Calculated properties

[DFT-PBEsol] Zr4PtCu (I422), (100) surface, 10.0 Å film: theoretical bandgap = 0.00 eV
[HSEsol] MnRhTe (No. 216): theoretical bandgap = 0.00 eV
[HISS] CmAs (No. 225), (001) facet, 5.8 Å thin film: theoretical bandgap = 0.00 eV
[DFT-HSE06] Pt3S2Se2Te2 (C2/m): theoretical bandgap = 0.00 eV